DFT results

| compound | space group | case | functional | remark | principal HFCC A(⁸⁷Sr), smallest in magnitude [MHz] | ⁸⁷Sr principal hyperfine coupling constant of intermediate magnitude [MHz] | largest-magnitude principal value of the ⁸⁷Sr hyperfine tensor [MHz] |
|---|---|---|---|---|---|---|---|
| antiferrodistortive strontium titanate | - | complex of Mg incorporated on the Ti sublattice and a H interstitial defect, charge 0, spin 1/2, about C1 symmetry, nucleus: Sr with 12 O at 2.61 to 2.92 Å, 2.81 Å from the atom with the most spin | hybrid DFT (HSE06) | this charge is never the stable one; some of the distortion may be the host's own; the isotropic part lacks core polarization | 2.77 | 3.50 | 3.68 |
| β-gallium oxide | C2/m | Sr incorporated on the Ga sublattice, charge +1, spin 1, on the Ga site with 6 O at a mean 2.00 Å, about Cs symmetry, nucleus: Sr with 7 O at 2.25 to 2.87 Å, part of the defect, 2.39 Å from the atom with the most spin | hybrid DFT (HSE06) | a lower, rearranged state exists; the isotropic part lacks core polarization | -2.16 | -5.17 | -11.0 |